{"formula": "NbPdZn2", "case": "(110) film, about 8 Å thick (on the ordered crystal's own axes)", "xc": "PBEsol", "work function [eV]": 4.47}
{"formula": "Ta2Mn3Si(10-10)", "sg": "P63/mmc", "case": "8.3 Å slab", "xc": "HISS", "remark": "doubtful", "work function [eV]": 4.59}
{"formula": "Rh3Ga", "sg": "Pm-3m", "case": "(311) surface, 11.4 Å film", "xc": "r2SCAN+SOC", "work function [eV]": 4.80}
{"formula": "Y3GeTe2(010)", "sg": "C2/m", "case": "19.0 Å slab", "xc": "AM05", "work function [eV]": 3.07}
{"formula": "ScNi2B2C", "sg": "I4/mmm", "case": "(100) surface, 8.4 Å film", "xc": "PBEsol", "work function [eV]": 4.46}
{"formula": "Rh4Pd", "case": "(001) film, t_film ≈ 14 Å, surface ∥ parent {110}_cubic, outermost Rh → Pt", "xc": "PBEsol", "work function [eV]": 5.42}
{"formula": "YZnRhGe2(100)", "sg": "I-4m2", "case": "4.0 Å slab", "xc": "PBEsol", "work function [eV]": 4.03}
{"formula": "Pt5Zn2Al(100)", "sg": "Pbam", "case": "8.1 Å slab", "xc": "r2SCAN+SOC", "work function [eV]": 4.88}